Simulation summary

tetragonal NbWC (P4/nmm) / PBEsol / formation energy per atom -0.40 eV atom⁻¹
orthorhombic ZnCdTi₄O₁₀ (Amm2) / PBEsol (remark: doubtful) / electron effective mass 1.52 m₀
ZrTiC2 (Pmmn) / rev-vdW-DF2 / formation energy per atom -0.92 eV atom⁻¹
Ni3AgN (Pm-3m), +3% biaxial strain in the (001) plane, other dimensions held / PBEsol / mean density of states in a window of roughly ±0.2 eV centred on EF 1.037 states/eV per atom / spin polarization P close to the Fermi level -17.53 % / maximum site-projected spin moment 0.206 μ_B / energy difference ΔE with respect to the unstrained lattice 27.04 meV atom⁻¹ / direction-averaged in-plane stress σip (positive for tension) 12.49 GPa
tetragonal CsZn₄P₂As (P4/mmm) / LDA (remark: without LO-TO splitting) / maximum zone-center phonon frequency (no LO-TO splitting) 318 cm⁻¹
Pb2Zn4S5Se (R3m) / PET-MAD-S 1.6 (machine-learned potential) (remark: without LO-TO splitting) / maximum zone-center phonon frequency (no LO-TO splitting) 324 cm⁻¹
Ca2SSe (R3m) / OFR2 / average volume per atom 24.1 A^3/atom
monoclinic Pb₃Zn₂SeSTe₃ (Cm) / PBEsol (remark: doubtful) / average high-frequency dielectric constant 13.16 / directionally averaged long-wavelength refractive index 3.628
monoclinic PdSnSe₃ (C2/m) / r2SCAN+rVV10 / electron effective mass 0.31 m₀
Lu2TiNbGe2 (P-4m2) / PET-OMat-S (machine-learned potential) / bulk modulus B0 95 GPa
tetragonal Mn₂Co₄Al₃In₃ (I4/mmm) / PBEsol+DMFT / maximum dynamically screened moment of a d shell in the paramagnetic state 3.188 μ_B / maximum short-time (τ = 0) d-shell moment 3.410 μ_B
cubic CrAl₄ (Im3̄m) / LDA / lowest zone-center optical phonon frequency (negative if imaginary) -90.74 cm⁻¹
tetragonal BaSrW₂O₈ (I4̄) / HSE06 / highest Γ-point phonon frequency of the simulation cell 960.6 cm⁻¹ / mixing enthalpy with respect to I41/a BaWO₄ and I41/a SrWO₄ 9.327 meV atom⁻¹
tetragonal ZrPt₅Sb (P4/mmm) / HSE06 / formation energy per atom -0.89 eV atom⁻¹
rhombohedral Ir₄As₄TeSe₃ (R3) / HSE06 / calculated Eg 1.91 eV
Y2VAu3 (R-3m) / HSE12s / magnetization M 0.75 μB per atom